crystal & symmetry & case & theory & remark & energy of formation [eV/atom] \\
\hline
TiRhPtZn & I-4m2 & - & r2SCAN+SOC & - & -0.87 \\
CaLaPd₄Ge₂ & P6̄m2 & - & HSE & doubtful: it includes the strain energy of another functional's geometry & -0.88 \\
Y4Ga2SnGe3 & Cm & - & HSE & - & -0.78 \\
Cu₂HgSnSe₂Te₂ & C2 & - & PET-OMAD-S (machine-learned potential) & - & -0.18 \\
Sr₃PbCu₂O₆ & C2 & - & GGA-PBEsol & - & -1.84 \\
MnRh3Ga2 & P-3m1 & - & GGA-PBEsol & - & -0.59 \\
TaNb₂ & I4/mmm & - & MS-PBEl & doubtful: it includes the strain energy of another functional's geometry & 0.00 \\
CdAl₄Sb₃AsSe & Pm & - & MACE-MPA-0 (machine-learned potential) & - & -0.31 \\
La₄RhPd & P4/mcc & - & r²SCAN & - & -0.52 \\
TaCoNi & I4mm & - & LDA & doubtful: it includes the strain energy of another functional's geometry & -0.25 \\
Ti2V2C3 & C2/m & - & r²SCAN & doubtful: it includes the strain energy of another functional's geometry & -0.86 \\
Zr₃NO & R3̄ & - & HSE & doubtful: it includes the strain energy of another functional's geometry & -1.87 \\
La₂YIn₃Te₆ & C2/m & - & LDA & doubtful: it includes the strain energy of another functional's geometry & -0.99 \\
MgYSc2Zn4 & R-3m & - & SCAN+rVV10 & doubtful: it includes the strain energy of another functional's geometry & -0.38 \\
Co₃Si₂Ge₂ & Cm & - & SevenNet-0 (machine-learned potential) & - & -0.36 \\
LaTa₂Ir₂ & I4/mmm & - & GGA-PBEsol & - & -0.54 \\
CsHgTlCl₆ & P312 & - & MACE-MPA-0 (machine-learned potential) & - & -1.11 \\
As2SO & P-1 & - & r2SCAN+D3(BJ) & - & -0.40 \\
KNa2P & Fm-3m & - & HSE & - & -0.31 \\
AlIn₃S₄ & Pm & - & PET-MAD-S 1.6 (machine-learned potential) & doubtful: it relaxed to a cell whose proportions differ from the given one's by over 8% & -0.78 \\
Hf6InGaN & P3m1 & - & r2SCAN+D3(BJ) & - & -0.62 \\
PtGaGe & F4̄3m & - & r2SCAN+SOC & - & -0.47 \\
CaCuBi & Pnma & - & SevenNet-0 (machine-learned potential) & - & -0.49 \\
plumboselite (Pb₃SeO₅) & - & nanosheet, 1 layer & LDA & doubtful: it includes the strain energy of another functional's geometry & -1.26 \\